Computed values

- Al4GaP4Sb (Cm): DFT-PBE (remark: doubtful) mean electron effective mass 0.35 electron masses
- AlMgO4Sc (#160): DFT-r2SCAN (remark: doubtful) mean electron effective mass 2.44 electron masses
- ordered MgZnSn0.5Si0.5O4 (#44): vdW-DF-cx mean electron effective mass 0.27 electron masses
- ordered In1.5Al0.5O3 (#8): DFT-PBE mean electron effective mass 0.19 electron masses
- ordered YGa2Sc0.5Al0.5N4 (#156): revTPSS mean electron effective mass 0.22 electron masses
- HfO8SnZn4 (#216): DFT-PBE mean electron effective mass 0.20 electron masses
- ordered GaSe0.5S0.5 (#186): DFT (LDA) mean electron effective mass 0.15 electron masses
- Cd6SSeTe4 (#8): DFT-PBEsol mean electron effective mass 0.06 electron masses
- ordered Ba0.5Sr0.5TiO3 (#225): DFT-PBE mean electron effective mass 0.55 electron masses
- Zn4Si3GeN8 (P1): DFT (LDA) mean electron effective mass 0.30 electron masses
- AsGa3In2N4 (#1): DFT-PBEsol (remark: doubtful: the gap is so narrow that the bands may be inverted) mean electron effective mass 0.03 electron masses
- AlAs2Ga2P (#156): revPBE+SOC mean electron effective mass 0.08 electron masses
- ordered Mg0.5Cd0.25Zn0.25S (#6): DFT (LDA) mean electron effective mass 0.20 electron masses
- ordered W0.5Mo0.5S1.5Se0.5 (#8): PBE+D3(BJ) (remark: doubtful) mean electron effective mass 0.61 electron masses
- AlInBPAs2 (C2221): DFT-PBE mean electron effective mass 0.13 electron masses
- ordered Sc0.6In0.2Ga0.2N (#160): DFT-r2SCAN mean electron effective mass 0.56 electron masses
- ordered GaP0.4As0.6 (#44): PBEsol+D3(BJ) mean electron effective mass 0.06 electron masses
- AlB3InN5 (#8): DFT-PBEsol mean electron effective mass 0.49 electron masses
- 2H-WS2 (P63/mmc), sheet, 3 layers: rev-vdW-DF2 mean electron effective mass 0.58 electron masses
- ClINiO8 (#146), sheet, 1 layer: DFT (LDA) (remark: doubtful) mean electron effective mass 4.87 electron masses
- C2SiZr (#160): GLLB-SC mean electron effective mass 0.59 electron masses
- HfSnS4 (Imma): DFT-PBEsol (remark: doubtful: the result may have an error that comes from the set-up or the analysis) mean electron effective mass 0.27 electron masses
- ordered Mg0.5Zn0.5Te (#115): DFT-PBE mean electron effective mass 0.13 electron masses
- SnGe2Si9 (Cm): GFN1-xTB (tight binding) (remark: doubtful: the gap is so narrow that the bands may be inverted) mean electron effective mass 0.29 electron masses